{"formula": "HfO2:La (Pca2₁, 12.5% cation-site substitution, 3.12% of O sites vacant for charge balance)", "case": "film orientation (001), -2% biaxial strain, single quasi-random Hf28La4O62 supercell, lowest unconstrained path located for switching 32 formula units", "xc": "r²SCAN", "remark": "not checked against measurements; the polar phase is strongly distorted", "switching barrier Eb [meV per formula unit]": 76.5}
{"formula": "the reaction Ru(tmm)(CO)3* → Ru(CO)3* + tmm* on Al-terminated RuAl(100) precovered with 6.2 CH3 per nm²", "case": "1.61 nm² cell, tmm: trimethylenemethane", "xc": "RPBE//rev-vdW-DF2", "remark": "a lower path may have been missed; DFT didn't follow the whole path; the saddle is mainly another motion than the bond's breaking; the reactant is unbound in this method, so this means little", "Ea from the adsorbed reactant [eV]": 3.31}
{"formula": "bare Cu(110) surface", "case": "ordered monolayer of the thiol C8H18S (R-SH → RS* + ½ H2, R = octyl), 4.46 molecules/nm², 2 per cell", "xc": "r2SCAN+rVV10 on rev-vdW-DF2 geometries", "remark": "not checked against measurements", "work function of the bare surface [eV]": 4.55}
{"formula": "Al3Ni2", "sg": "P-3m1", "case": "solute Bi atoms, element-rich limits at μi = μi(pure element) or where a vacancy formation energy reaches zero, other compounds neglected", "xc": "r²SCAN", "remark": "this method missed its lab check; this route is in doubt", "equilibrium activation energy for diffusion by the Ni vacancy mechanism, relative to its most stable site (Ni-rich limit) [eV]": 7.07, "activation energy for Al-vacancy-mediated diffusion at equilibrium under Ni-rich conditions, referenced to the most stable site [eV]": 2.79, "activation energy for Ni-vacancy-mediated diffusion at equilibrium under Al-rich conditions, referenced to the most stable site [eV]": 2.81, "equilibrium activation energy for diffusion by the Al vacancy mechanism, relative to its most stable site (Al-rich limit) [eV]": 3.86}
{"formula": "amorphous In-Ga-Zn-O (In:Ga:Zn = 2:3:1)", "case": "Ga atom (bonded to 4 O; 3.85 Å from the defect) at an O vacancy (charge 0; the missing O was bonded to 2 In, 1 Ga and 1 Zn; nearest metals In at 1.9 Å, Ga at 2.2 Å, Zn at 2.4 Å, In at 2.8 Å and Ga at 3.5 Å)", "xc": "r²SCAN", "remark": "not checked against measurements; a learned potential made the glass; with the core hole its sign may differ", "initial-state Ga 1s core-level binding energy shift relative to the Ga average in the defect-free film [eV]": -0.06, "initial-state chemical shift of the Ga 1s XPS binding energy from the same atom's defect-free value [eV]": 0.14}
{"formula": "gas-phase protolysis Cu(acac)2 + H2O2 → Cu(acac)(OOH) + Hacac", "case": "Hacac: acetylacetone (enol), acac: acetylacetonate", "xc": "collision-limit rate theory on ωB97M-V//ωB97X-D3(BJ)", "remark": "this method missed its lab check on rates; no saddle was found, and the real rate may be far lower", "log10 of an upper bound on the high-pressure-limit rate coefficient in cm³ molecule⁻¹ s⁻¹ at 100 °C": -18.5, "log10 of an upper bound on the high-pressure-limit rate coefficient in cm³ molecule⁻¹ s⁻¹ at 200 °C": -16.2, "log10 of an upper bound on the high-pressure-limit rate coefficient in cm³ molecule⁻¹ s⁻¹ at 300 °C": -14.6, "log10 of an upper bound on the high-pressure-limit rate coefficient in cm³ molecule⁻¹ s⁻¹ at 400 °C": -13.5}
{"formula": "elementary step Mo(N(CH3)2)4(ads) → Mo(N(CH3)2)3(ads) + N(CH3)2(ads) on an Mo(321) surface precovered by 5.4 Si per nm²", "case": "cell cross-section 1.67 nm^2", "xc": "harmonic transition-state theory on RPBE//rev-vdW-DF2", "remark": "the barrier may be too high, as the path starts above the reactants' lowest state; only an estimate, as no saddle converged; may be too fast, as any rise to the separated fragments isn't counted", "log10 of the reaction probability per gas-surface collision at 300 °C": -16.2}
{"formula": "regular Si-N bond near the interface of Si3N4 on Si(001)", "case": "1.7 Å into the amorphous Si3N4 from interface 2, total charge 0, reaction: among the atoms of Si-N + H2, a step that breaks H-H and forms Si-H and N-H", "xc": "HSE", "remark": "one path at one site in one model; not checked against measurements", "EFS − EIS [eV]": 1.26}
{"formula": "capacitor at V = 0 (film: wurtzite Al0.75Y0.25N (0001), both electrodes: TaC (111) with C termination)", "case": "monodomain layer 8 cation planes thick, lower-fraction cation ordered into zigzag chains, abrupt junctions, B1-phase TaC strained to be commensurate with the layer, plane index rising toward the interface P points to", "xc": "r2SCAN+rVV10", "remark": "not checked against measurements; the electrode is strained by up to 6.2%", "electronic density of states D(EF) in cation layer 7 [per eV per cation]": 0.0019, "electronic density of states D(EF) in cation layer 8 [per eV per cation]": 0.0083}
{"formula": "reaction Ru(C6H6)(chd)* + O* → Ru(cyclo[CCHCHCHCHCH])(chd)* + OH* on Ru(0001) precovered with 7.5 O per nm²", "case": "1.59 nm² cell, chd: 1,3-cyclohexadiene", "xc": "harmonic transition-state theory on rev-vdW-DF2", "remark": "this method missed its lab check on clean surfaces' barriers; a lower path, on which other bonds change too, may exist; may be too fast, as any rise to the separated fragments isn't counted", "common logarithm of the rate constant of the forward reaction in s⁻¹ per site, at 200 °C and unit coverages": -2.5, "common logarithm of the rate constant of the forward reaction in s⁻¹ per site, at 300 °C and unit coverages": 0.2, "common logarithm of the rate constant of the forward reaction in s⁻¹ per site, at 400 °C and unit coverages": 2.1}
{"formula": "AlV2C", "sg": "P63/mmc", "case": "MAX phase, [-12-10] shear in the (10-10) plane with the other five stress components relaxed", "xc": "RPBE", "shear stress (true) at 21% applied shear strain [GPa]": 21.4, "shear stress (true) at 24.5% applied shear strain [GPa]": 22.6, "shear stress (true) at 28% applied shear strain [GPa]": 22.2, "shear stress (true) at 31.5% applied shear strain [GPa]": 17.3}
{"formula": "cleavage of the Ge-O bond in GeF3-OSi(OH)3 (a model cluster for Ge silicate) by aqueous H3PO4", "case": "plus 3 explicit H2O, etchant conc. 1 M, proceeding associatively", "xc": "ωB97M-V/SMD//B3LYP-D4", "remark": "this method missed its lab check; no saddle was found, so a constrained structure stands in for it", "Gibbs free energy of the first transition state (Ge-O bond formation) relative to the separated reactants at 25 °C [kJ mol⁻¹]": 13.9}
{"formula": "c-BN", "case": "Ti-on-B substitution (Ti_B), net spin moment: 0 μB for charge +1, 1 μB for charge 0", "xc": "HSE", "remark": "such values missed their lab check", "spectral width of the emission at T = 0 K (e⁻ capture, initial q = +1) [eV]": 0.61, "PL band width W(0 K) for hole capture by the 0 state [eV]": 0.59}
{"formula": "gaseous InCl3", "case": "name: indium trichloride", "xc": "binary-encounter-Bethe (BEB) theory on G0W0 levels//ωB97X-D3(BJ)", "remark": "not checked against measurements", "⟨σ_ion v⟩ for Maxwellian electrons at kT_e = 2 eV [m³/s]": 2.2e-16, "⟨σ_ion v⟩ for Maxwellian electrons at kT_e = 3 eV [m³/s]": 2.3e-15, "⟨σ_ion v⟩ for Maxwellian electrons at kT_e = 5 eV [m³/s]": 1.7e-14, "⟨σ_ion v⟩ for Maxwellian electrons at kT_e = 10 eV [m³/s]": 9.4e-14}
{"formula": "Zr(NEtMe)4 adsorbed on GaN(0001), with NH2 on three in four of the top Ga atoms and NH3 on the rest", "case": "undissociated, 0.95 molecules/nm²", "xc": "r2SCAN+rVV10", "remark": "the slab has an unscreened polarization field", "surface deformation energy [eV]": 0.01, "adsorbate distortion energy [eV]": 0.11, "E_int between the deformed adsorbate and surface [eV]": -0.98, "ΔEc,nl on adsorption (nonlocal dispersion term) [eV]": -0.73}
{"formula": "O interstitial defect in the vicinity of the orthorhombic Hf0.5Zr0.5O2(100)/a-SiO2 interface", "case": "depth of 1.0 Å in amorphous SiO2 from interface 2, 1 O neighbor(s) in charge state +2, 1 Hf and 1 Si neighbor(s) in charge state -2", "xc": "r²SCAN", "remark": "one site in one model; a metastable level in HSE06; includes a wider rearrangement of the stack; the defect moves or rebonds away from this site; its depth differs with its charge; the same calculation in HSE06 missed its lab check", "ε(+2/+1) above the valence band of orthorhombic-phase Hf0.5Zr0.5O2 [eV]": 1.59, "ε(0/-1) above the valence band of orthorhombic-phase Hf0.5Zr0.5O2 [eV]": 1.70, "ε(-1/-2) above the valence band of orthorhombic-phase Hf0.5Zr0.5O2 [eV]": 0.83}